Calculated properties

optB86b-vdW on r²SCAN geometries run on AuAl2 (Fm-3m), neutral vacancy on the Al sublattice (V_Al), element-rich limits at μi = μi(pure element) or where a vacancy formation energy reaches zero, other compounds neglected (remark: not checked against measurements) finished: formation energy (Au-rich) = 1.08 eV, formation energy (Al-rich) = 1.74 eV
PBEsol ΔSCF on r²SCAN+rVV10 geometries run on bare Mo(110), O atom (bonded to C; one of 2 alike) of intact adsorbed dicobalt hexacarbonyl tert-butylacetylene, coverage 0.65 per nm² (remark: not checked against measurements; partly dissociated, with a bond stretched by over 18%; a charge-transfer final state, so the main line may lie higher) finished: core-level O 1s binding-energy shift (relative to O bonded to C in gaseous CCTBA, after adding the adsorbate-free surface's work function) = -2.18 eV
RPBE on rescaled rev-vdW-DF2 geometries run on atomic fluorine incorporated interstitially just below the (100)-oriented Rh surface, least tightly bound of 6 adsorbed F per cell (10.4 per nm²), incorporated at its most favorable site up to 2.15 Å into the slab, with the others kept on the surface (remark: the same calculation in rev-vdW-DF2 missed its lab check on pure metals; metastable, as a structure with another adatom moved lies lower) finished: energy relative to F on the surface = 2.53 eV
DFT (r2SCAN) run on Ga-Zn-O in the amorphous phase (Ga:Zn at. ratio 5:1), Ga atom (bonded to 4 O; 3.80 Å from the defect) at an O vacancy holding one H (charge +1; as H on metal; the missing O was bonded to 3 Ga and 1 Zn; nearest metals Ga at 1.7 Å, Ga at 2.1 Å, Ga at 2.3 Å, Zn at 2.8 Å and Ga at 3.5 Å) (remark: not checked against measurements; a learned potential made the glass; without the cell's charged background, about 0.2 eV higher per unit of positive charge; with the core hole its sign may differ) finished: initial-state Ga 1s binding-energy shift (relative to its element's mean in the defect-free film) = 0.31 eV, initial-state Ga 1s binding-energy shift (relative to the same atom without the defect) = 0.15 eV
RPBE//rev-vdW-DF2 run on AlH2I–H bond-breaking step AlH3I* → AlH2I* + H* on Al-terminated D023-ZrAl3(110) (remark: this method puts whole depositions too far uphill) finished: reaction energy (each species adsorbed separately) = -0.27 eV
RPBE//r²SCAN+rVV10 run on 4H-SiC(11-20) dosed from the pristine state to 0.9 adsorbed HCl per nm², 1.07 nm² surface cell (remark: r2SCAN+rVV10 missed its lab check on level shifts) finished: shift of the vacuum level from the unmodified surface (against the potential deep in the slab) = 0.08 eV
HSE06-D3(BJ)//r²SCAN+rVV10 run on hydroxylated alpha-phase Al2O3(1-102) carrying 4.1 on-top OH and 4.1 bridging OH per nm², etch step *Al + *OH + HF(g) + H2O(g) → *Al-F + H2O(g) + H2O(g) (HF turning OH into H2O, with H2O as the proton's relay), 1.22 nm² surface cell (remark: not checked against measurements; a higher saddle may lie on the way; the barrier may be largely the molecule's release from another site; the saddle covers only a later part of the step; the saddle covers only part of the step) finished: reverse barrier (from the adsorbed products) = 2.40 eV
PBEsol at r²SCAN's lattice run on hexagonal GeO2, H-vacancy pair (H_i–V_Ge), q = -3, point group C1 finished: bond length H-O (at the defect, 72-site cell, one k-point) = 1.123 Å, distance H···O (to the nearest acceptor that the defect's H faces, 72-site cell, one k-point) = 1.339 Å
harmonic transition-state theory on rev-vdW-DF2 run on elementary step RuH* + H* ⟶ Ru* + H2* on Al/Ru-terminated RuAl(110) (remark: this method missed its lab check on barriers; the path's real top is probably higher; only an estimate, as no saddle converged) finished: log10 of the forward rate constant in s⁻¹ (200 °C, per site at unit coverages) = 2.2, log10 of the forward rate constant in s⁻¹ (300 °C, per site at unit coverages) = 4.1, log10 of the forward rate constant in s⁻¹ (400 °C, per site at unit coverages) = 5.4, log10 of the backward rate constant in s⁻¹ (300 °C, per site at unit coverages) = 5.2
HISS run on a C vacancy near the interface of SiO2 on 4H-SiC(1-100), 3.7 Å into the 4H-SiC from interface 1, at a site bonded to 4 Si (remark: one site in one model; the same calculation in HSE06 missed its lab check) finished: transition level above valence band of 4H-SiC (+2/+1) = 1.68 eV, transition level above valence band of 4H-SiC (+1/0) = 2.04 eV, transition level above valence band of 4H-SiC (0/-1) = 3.16 eV, transition level above valence band of 4H-SiC (-1/-2) = 3.20 eV
PBE0-D3(BJ)//ωB97X-D3(BJ) run on gaseous Pt(CO)2(PMe3), name: dicarbonyl(trimethylphosphine)platinum (remark: not checked against measurements) finished: vertical ionization energy = 7.71 eV, adiabatic ionization energy = 6.92 eV, vertical electron affinity = 0.44 eV, adiabatic electron affinity = 0.64 eV, anion vertical detachment energy = 0.75 eV
DFT (r2SCAN) run on zinc-blende SiGe (F-43m), C on Si's site next to interstitial H, an ordered alloy, net spin 0 μB at charge +1 and 1 μB at charge 0 (remark: the same atoms are lower as another defect; one charge would lose its carrier to a band; such values missed their lab check) finished: emission width at 0 K (electron capture at charge +1) = 0.08 eV